When the reaction C=C + H2O → C(OH)-CH of one molecule with one C=C bond in C96H54 model of a-C:H at 36 at% H (at one 1.34 Å bond picked as typical, with the attacked C bonded to 1 H and 2 C, and the double bond's other C to 1 H and 2 C at angles of 119° and 121° to the bond) is calculated with PBE0-D3(BJ) on r2SCAN+rVV10 geometries (remark: barely checked against measurements; the glass is a bond-switching model; probably about 0.2 eV too low, to judge by coupled cluster on molecules), the transition-state energy (relative to the free gas and the empty glass) is 2.82 eV and the activation barrier (from the molecule's lowest state beside the bond) is 2.71 eV.
When the reaction [C2H5O]* + Ru(EtCp)(dmpd) → dmpd* + [C2H5O]Ru(EtCp) (Ru(EtCp)(dmpd) = (2,4-dimethylpentadienyl)(ethylcyclopentadienyl)ruthenium) at a full inhibitor layer of ethanol (bound by EtOH → C2H5O* + ½ H2; 6.7 per nm²), less one molecule per cell, on clean (100)-oriented TiN surface (supercell area of 1.78 nm²) is calculated with r2SCAN+rVV10 (remark: not checked against measurements; from a constrained structure, not a true saddle), the transition-state energy (relative to the separated reactants) is 4.78 eV and the activation barrier (from the adsorbed state) is 5.49 eV.
We ran optB88-vdW//r2SCAN+rVV10 on the reaction TiCl4 → TiCl3* + Cl* (with one of the surface's OH pulled off it and onto the Ti, so that the unit has no bond to the surface) on model native oxide of Cu: Cu2O(100), bridging OH coverage 5.6 per nm² (supercell area of 1.43 nm²) (remark: r2SCAN+rVV10 missed its lab check on barriers) and found that its transition-state energy (relative to the separated reactants) is -1.05 eV.
We ran rev-vdW-DF2//r2SCAN+rVV10 on the reaction O-H* + MoO2Cl2 → O-MoO2Cl* + HCl at a full inhibitor layer of acetylacetone (enol) (bound by Hacac → C5H7O2* + H*; 0.7 per nm²) on amorphous SiO2 with 4.1 OH per nm² (1.45 nm² cell) (remark: not checked against measurements; one patch of a glass that a learned potential made; the slab has a lower form) and found that its transition-state energy (relative to the separated reactants) is -0.16 eV, its activation barrier (from the adsorbed state) is 0.65 eV, its reaction energy (from the separated reactants to the adsorbed products) is -0.64 eV and its reaction energy (from the separated reactants to the separated products) is -0.14 eV.
When the reaction O-[C5H13O2Si]* + Ru(EtCp)2 → O-Ru(EtCp)* + [C5H13O2Si]EtCp* (Ru(EtCp)2 = bis(ethylcyclopentadienyl)ruthenium) at a full inhibitor layer of trimethoxy(propyl)silane (bound by Si(nPr)(OMe)3 + H* → SiC5H13O2* + CH4O; 2.5 per nm²), less one molecule per cell, on OH-terminated amorphous HfO2 (6.7 OH nm⁻²) (supercell area of 1.19 nm²) is calculated with HSE06-D3(BJ)//r2SCAN+rVV10 (remark: not checked against measurements; from a constrained structure, not a true saddle; one patch of a glass that a learned potential made), the transition-state energy (relative to the separated reactants) is 5.01 eV and the activation barrier (from the adsorbed state) is 6.13 eV.
We ran PBE0-D3(BJ) on r2SCAN+rVV10 geometries on the reaction Si-F + HBr → Si-Br + HF of one molecule with one Si-F bond in fluorinated silica glass (SiOF) at 7 at.% F (simulated as Si36F8O68) (single site chosen for low product energy, bond length: 1.58 Å, attacked Si coordination: 1 F + 3 O, leaving F coordination: 1 Si) (remark: barely checked against measurements; the glass is a bond-switching model; probably about 0.2 eV too low, to judge by coupled cluster on molecules) and found that its transition-state energy (relative to the free gas and the empty glass) is 1.56 eV and its activation barrier (from the molecule's lowest state beside the bond) is 2.00 eV.
When the reaction N-H* + Ru(tmm)(CO)3 → N-Ru(CO)3(tmm·H)* (Ru(tmm)(CO)3 = tricarbonyl(trimethylenemethane)ruthenium) at a full inhibitor layer of 2,2,6,6-tetramethyl-3,5-heptanedione (enol) (bound by Hthd + NH2* → C11H19O2* + NH3; 1.7 per nm²) on amorphous Si3N4 surface with 4.3 NH2 nm⁻² and 4.3 NH nm⁻² (supercell area of 1.16 nm²) is calculated with HSE06-D3(BJ)//r2SCAN+rVV10 (remark: not checked against measurements; from a constrained structure, not a true saddle; its edge-sharing tetrahedra may be unusually reactive; one patch of a glass that a learned potential made; the slab has a lower form), the transition-state energy (relative to the separated reactants) is 4.12 eV, the activation barrier (from the adsorbed state) is 4.63 eV and the shift of the transition-state energy by the inhibitor (inhibited less uninhibited surface, each at its best site) is 3.77 eV.
When the reaction P-O + H2 → P-H + H-O of one molecule with one P-O bond in phosphosilicate glass with one P to eight Si (modelled as Si32P4O74) (at one 1.58 Å bond picked for a low product, with the attacked P bonded to 4 O, and the leaving O to 1 P and 1 Si at an angle of 147° to the bond) is calculated with r2SCAN on r2SCAN+rVV10 geometries (remark: barely checked against measurements; the glass is a bond-switching model; probably about 0.2 eV too low, to judge by coupled cluster on molecules; the highest of 2 saddles; the H passes by way of another atom; a higher saddle may lie on the way), the transition-state energy (relative to the free gas and the empty glass) is 2.20 eV and the activation barrier (from the molecule's lowest state beside the bond) is 2.14 eV.
When the reaction SiH2(g) → SiH2* (addition to dangling bonds; the Si atom bridges the two sites) at two neighbouring atoms of a step's edge (bare C and bare C) on H-covered 4H-SiC(0001) with bilayer steps, apart from the reacting sites (surface supercell of 2.62 nm²) is calculated with HSE06-D3(BJ)//r2SCAN+rVV10 (remark: r2SCAN+rVV10 missed its lab check on barriers; a lower path may exist; a spin crossing wasn't calculated; a structure isn't fully relaxed), the transition-state energy (relative to the separated reactants) is -3.96 eV.
When the reaction MoCl5 → MoCl4* + Cl* at a full inhibitor layer of trimethoxy(propyl)silane (bound by Si(nPr)(OMe)3 → SiC5H13O2* + CH2O* + ½ H2; 2.0 per nm²), less one molecule per cell, on bare Mo(110) (1.54 nm² cell) is calculated with rev-vdW-DF2//r2SCAN+rVV10 (remark: not checked against measurements; its electronic state is in doubt), the transition-state energy (relative to the separated reactants) is -6.37 eV, the activation barrier (from the adsorbed state) is 0.38 eV and the reaction energy (from the separated reactants to the adsorbed products) is -6.60 eV.
When the reaction Si-CH3 + NH3 → Si-NH2 + CH4 of one molecule with one Si-CH3 bond in methylated silica glass (SiCOH) with three Si atoms for every two methyl groups (simulation cell Si27C18O45H54) (3 typical bonds, averaged) is calculated with r2SCAN+rVV10 (remark: barely checked against measurements; the glass is a bond-switching model; probably about 0.2 eV too low, to judge by coupled cluster on molecules), the transition-state energy (relative to the free gas and the empty glass) is 2.24 eV and the activation barrier (from the molecule's lowest state beside the bond) is 2.55 eV.
We ran r2SCAN+rVV10 on the reaction HfCp(NMe2)3 → Hf(C5H5)(NMe2)2* + NMe2* (HfCp(NMe2)3 = (cyclopentadienyl)tris(dimethylamido)hafnium) at a full inhibitor layer of ethanol (bound by EtOH → C2H5O* + ½ H2; 4.7 per nm²) on clean Cu(111) surface (supercell area of 1.48 nm²) (remark: not checked against measurements; a surface atom is drawn up, over an unknown barrier; an unconfirmed saddle; includes a rearrangement of the surface; the inhibitors move aside, over an unknown barrier) and found that its transition-state energy (relative to the separated reactants) is 0.80 eV, its activation barrier (from the adsorbed state) is 1.38 eV and its shift of the transition-state energy by the inhibitor (inhibited less uninhibited surface, each at its best site) is 1.57 eV.
When the reaction [C4H9O3P]H* + MoOCl4 → [C4H9O3P]MoOCl3* + HCl at a full inhibitor layer of butylphosphonic acid (bound by BuPO3H2 + OH* → PC4H10O3* + H2O; 5.4 per nm²) on OH-terminated amorphous Al2O3 (7.2 OH nm⁻²) (supercell area of 1.11 nm²) is calculated with r2SCAN+rVV10 (remark: not checked against measurements; from a constrained structure, not a true saddle; one patch of a glass that a learned potential made; the reference layer relaxed to a lower form; the slab has a lower form; the true top may be higher), the transition-state energy (relative to the separated reactants) is 0.82 eV and the activation barrier (from the adsorbed state) is 1.30 eV.
When the reaction Si-C + HF → Si-F + H-C of one molecule with one Si-C bond in amorphous SiOCN with 11% H (modelled as Si40O40N18C10H14) (lowest found in a search over such bonds) is calculated with PBE0-D3(BJ) on r2SCAN+rVV10 geometries (remark: barely checked against measurements; the glass is a bond-switching model; probably about 0.2 eV too low, to judge by coupled cluster on molecules), the transition-state energy (relative to the free gas and the empty glass) is 0.63 eV.
When the reaction HfI4 → HfI3* + I* at a full inhibitor layer of pyridine (bound by pyridine → C5H4N* + ½ H2; 4.7 per nm²), less one molecule per cell, on clean W(110) surface (supercell area of 1.48 nm²) is calculated with rev-vdW-DF2//r2SCAN+rVV10 (remark: not checked against measurements; the inhibitors move aside, over an unknown barrier; the top may be a constrained point on the way into the layer), the transition-state energy (relative to the separated reactants) is -0.76 eV and the shift of the transition-state energy by the inhibitor (inhibited less uninhibited surface, each at its best site) is 3.94 eV.
When the reaction O-[C3H9Si]* + MoO2Cl2 → O-MoOCl2(O[C3H9Si])* at a full inhibitor layer of (dimethylamino)trimethylsilane (bound by SiMe3(NMe2) + H* → SiC3H9* + C2H7N; 3.4 per nm²) on Si(100)-(2×1), with one OH and one H on each dimer, and every OH on the same side of the row (1.18 nm² cell) is calculated with HSE06-D3(BJ)//r2SCAN+rVV10 (remark: not checked against measurements), the transition-state energy (relative to the separated reactants) is 2.23 eV, the activation barrier (from the adsorbed state) is 2.65 eV and the reaction energy (from the separated reactants to the adsorbed products) is 0.48 eV.
We ran rev-vdW-DF2//r2SCAN+rVV10 on the reaction CCTBA → Co2(CO)6* + C6H10* (CCTBA = dicobalt hexacarbonyl tert-butylacetylene) on clean Ru(0001) surface (supercell area of 1.01 nm²) (remark: r2SCAN+rVV10 missed its lab check on barriers; a higher saddle may lie on the way; crowded by its periodic images; the saddle covers only part of the step; the saddle may be that of another motion) and found that its transition-state energy (relative to the separated reactants) is -5.76 eV.
We ran HSE06-D3(BJ)//r2SCAN+rVV10 on the reaction PH3(g) → PH2* + H* (dissociative adsorption) at the two atoms of one dimer (bare Si and bare Si) on clean Si(001)-2×1 with a single Sn atom immediately beneath the site (surface supercell of 2.36 nm²) (remark: r2SCAN+rVV10 missed its lab check on barriers) and found that its transition-state energy (relative to the separated reactants) is -0.58 eV and its reverse barrier is 1.78 eV.
When the reaction O-H* + Hf(NEtMe)4 → O-Hf(NEtMe)3* + HNEtMe (Hf(NEtMe)4 = tetrakis(ethylmethylamido)hafnium) on monoclinic ZrO2(-111), hydroxylated (4.5 bridging OH per nm²) (supercell area of 1.33 nm²) is calculated with optB88-vdW//r2SCAN+rVV10 (remark: r2SCAN+rVV10 missed its lab check on barriers), the transition-state energy (relative to the separated reactants) is -1.91 eV.
When the reaction O-H* + TiCl4 → O-TiCl3* + HCl at a full inhibitor layer of butanethiol (bound by BuSH + OH* → C4H9S* + H2O; 2.7 per nm²), less one molecule per cell, on amorphous TiO2 with 4.1 OH per nm² (1.46 nm² cell) is calculated with rev-vdW-DF2//r2SCAN+rVV10 (remark: not checked against measurements; a higher saddle may lie on the way; an unconfirmed saddle; one patch of a glass that a learned potential made), the transition-state energy (relative to the separated reactants) is -0.46 eV, the activation barrier (from the adsorbed state) is 0.79 eV and the shift of the transition-state energy by the inhibitor (inhibited less uninhibited surface, each at its best site) is 0.34 eV.
We ran r2SCAN+rVV10 on the reaction Si-H + H2 → Si-H + H2 of one molecule with one Si-H bond in hydrogenated amorphous silicon nitride (a-SiN:H, 20 at.% H, Si44N62H26 supercell) (3 typical bonds, averaged) (remark: barely checked against measurements; the glass is a bond-switching model; probably about 0.2 eV too low, to judge by coupled cluster on molecules; at some sites a higher saddle may lie on the way) and found that its transition-state energy (relative to the free gas and the empty glass) is 2.60 eV and its activation barrier (from the molecule's lowest state beside the bond) is 2.46 eV.
When the reaction P=O + NH3 → P(NH2)-OH of one molecule with one P=O bond in borophosphosilicate glass (BPSG) with 3 B and 2 P atoms per 14 Si atoms (Si28B6P4O75 cell) (at one 1.45 Å bond picked for a low transition state, with the attacked P bonded to O at 1.45, O at 1.56, O at 1.57 and O at 1.58 Å, and the double bond's O to P at 1.45 Å, the 2nd of 2 such) is calculated with PBE0-D3(BJ) on r2SCAN+rVV10 geometries (remark: barely checked against measurements; the glass is a bond-switching model; probably about 0.2 eV too low, to judge by coupled cluster on molecules), the transition-state energy (relative to the free gas and the empty glass) is 1.00 eV and the activation barrier (from the molecule's lowest state beside the bond) is 1.41 eV.
When the reaction N-H* + MoOCl4 → N-MoOCl3* + HCl on AlN(0001) surface terminated by NH2 on three quarters of the top Al and by NH3 on the remaining quarter (supercell area of 1.00 nm²) is calculated with HSE06-D3(BJ)//r2SCAN+rVV10 (remark: r2SCAN+rVV10 missed its lab check on barriers; other bonds change too; the polar slab has an unscreened field), the transition-state energy (relative to the separated reactants) is -0.05 eV.
We ran rev-vdW-DF2 on r2SCAN+rVV10 geometries on the reaction Si-CH3 + H2O → Si-OH + CH4 of one molecule with one Si-CH3 bond in OSG (SiCOH) with one methyl group per Si atom (modeled as Si22C22O33H66) (lowest value found among bonds of this type) (remark: barely checked against measurements; the glass is a bond-switching model; probably about 0.2 eV too low, to judge by coupled cluster on molecules) and found that its transition-state energy (relative to the free gas and the empty glass) is 1.46 eV.